{"formula": "Na4Cd2Si3O10", "sg": "C2/c", "xc": "r2SCAN shifted to the HSE06 gap", "direct absorption edge (α = 1 μm⁻¹) [eV]": 5.27, "calculated optical absorption onset relative to Eg [eV]": 0.80, "direct absorption edge (α = 10 μm⁻¹) [eV]": 5.93, "absorption coefficient at 589 nm from direct transitions [per μm]": 0.00, "η_max of an ideal 0.5 μm thick solar cell (direct transitions only) [%]": 0.0}
{"formula": "CaBeB2O5", "sg": "P21/c", "xc": "r2SCAN shifted to the HSE06 gap", "direct absorption edge (α = 1 μm⁻¹) [eV]": 7.73, "calculated optical absorption onset relative to Eg [eV]": 0.12, "direct absorption edge (α = 10 μm⁻¹) [eV]": 8.47, "absorption coefficient at 589 nm from direct transitions [per μm]": 0.00, "η_max of an ideal 0.5 μm thick solar cell (direct transitions only) [%]": 0.0}
{"formula": "Na6CdO4", "sg": "P42/nmc, tetragonal", "xc": "r2SCAN shifted to the HSE06 gap", "direct absorption edge (α = 1 μm⁻¹) [eV]": 2.89, "calculated optical absorption onset relative to Eg [eV]": 0.05, "direct absorption edge (α = 10 μm⁻¹) [eV]": 3.38, "absorption coefficient at 589 nm from direct transitions [per μm]": 0.00, "η_max of an ideal 0.5 μm thick solar cell (direct transitions only) [%]": 5.8}
{"formula": "Tl(HF)2(AsF6)", "sg": "C2/m, monoclinic", "xc": "r2SCAN shifted to the HSE06 gap", "direct absorption edge (α = 1 μm⁻¹) [eV]": 6.78, "calculated optical absorption onset relative to Eg [eV]": 0.47, "direct absorption edge (α = 10 μm⁻¹) [eV]": 6.91, "absorption coefficient at 589 nm from direct transitions [per μm]": 0.00, "η_max of an ideal 0.5 μm thick solar cell (direct transitions only) [%]": 0.0}
{"formula": "LaMo3(BO3)4", "sg": "R32", "xc": "r2SCAN+U shifted to the HSE06 gap", "direct absorption edge (α = 1 μm⁻¹) [eV]": 4.15, "calculated optical absorption onset relative to Eg [eV]": 0.19, "direct absorption edge (α = 10 μm⁻¹) [eV]": 4.90, "absorption coefficient at 589 nm from direct transitions [per μm]": 0.00, "η_max of an ideal 0.5 μm thick solar cell (direct transitions only) [%]": 0.0}
{"formula": "C26H26Cu2N8O8", "sg": "P-1, triclinic", "xc": "r2SCAN+rVV10 shifted to the HSE06 gap", "direct absorption edge (α = 1 μm⁻¹) [eV]": 4.14, "calculated optical absorption onset relative to Eg [eV]": 0.24, "direct absorption edge (α = 10 μm⁻¹) [eV]": 5.26, "absorption coefficient at 589 nm from direct transitions [per μm]": 0.00, "η_max of an ideal 0.5 μm thick solar cell (direct transitions only) [%]": 0.0}
{"formula": "Ba2BiScO5", "sg": "Cmc21, orthorhombic", "xc": "r2SCAN shifted to the HSE06 gap", "direct absorption edge (α = 1 μm⁻¹) [eV]": 3.51, "calculated optical absorption onset relative to Eg [eV]": 0.44, "direct absorption edge (α = 10 μm⁻¹) [eV]": 4.48, "absorption coefficient at 589 nm from direct transitions [per μm]": 0.00, "η_max of an ideal 0.5 μm thick solar cell (direct transitions only) [%]": 1.1}
{"formula": "LiMnHP2O7", "sg": "P-1", "xc": "r2SCAN+U shifted to the HSE06 gap", "direct absorption edge (α = 1 μm⁻¹) [eV]": 6.37, "calculated optical absorption onset relative to Eg [eV]": 0.92, "direct absorption edge (α = 10 μm⁻¹) [eV]": 8.31, "absorption coefficient at 589 nm from direct transitions [per μm]": 0.00, "η_max of an ideal 0.5 μm thick solar cell (direct transitions only) [%]": 0.0}